First-principles data

| Crystal | Case | Theory | Result |
|---|---|---|---|
| decomposition of adsorbed Al(N(CH₃)₂)2(Me-amd) to adsorbed Al(N(CH₃)₂)2 and adsorbed Me-amd on the Al/Sc-terminated (111) surface of Al₃Sc | Me-amd: N,N'-dimethylacetamidinate | rev-vdW-DF2 | stretched Al-N bond length in the TS geometry (bond breaking) 2.41 Å; abs(ν_imag) at the TS, rigid slab 69 cm⁻¹; ZPVE correction to the forward barrier height -0.04 eV |
| decomposition of adsorbed Al(N(CH₃)₂)(acac) to adsorbed Al(acac) and N(CH₃)₂ fragments on IrAl(110) with Al/Ir termination | acac: acetylacetonate | rev-vdW-DF2 | stretched Al-N bond length in the TS geometry (bond breaking) 2.67 Å; abs(ν_imag) at the TS, rigid slab 143 cm⁻¹; net Bader charge on the adsorbate in the activated complex 0.45 e; ZPVE correction to the forward barrier height -0.05 eV |
| surface reaction Al(N(CH₃)₃)(ads) → Al(ads) + N(CH₃)₃(ads) on Al₃Ti(110) with Al termination | - | rev-vdW-DF2 | stretched Al-N bond length in the TS geometry (bond breaking) 3.14 Å; abs(ν_imag) at the TS, rigid slab 38 cm⁻¹; net Bader charge on the adsorbate in the activated complex 0.07 e; ZPVE correction to the forward barrier height -0.06 eV |
| Al(iPr-amd)(C₂H₅)* dissociation on Al/Ni-terminated NiAl(110) (forming Al(C₂H₅)* + iPr-amd*) | iPr-amd: N,N'-diisopropylacetamidinate | rev-vdW-DF2 | stretched Al-N bond length in the TS geometry (bond breaking) 2.59 Å; abs(ν_imag) at the TS, rigid slab 114 cm⁻¹; net Bader charge on the adsorbate in the activated complex 0.06 e; ZPVE correction to the forward barrier height -0.02 eV |
| the reaction Al(Me-amd)(C2H5)* → Al(C2H5)* + Me-amd* on Al/Co-terminated CoAl(110) | Me-amd: N,N'-dimethylacetamidinate | rev-vdW-DF2 | stretched Al-N bond length in the TS geometry (bond breaking) 2.65 Å; abs(ν_imag) at the TS, rigid slab 35 cm⁻¹; net Bader charge on the adsorbate in the activated complex 0.17 e; ZPVE correction to the forward barrier height 0.00 eV |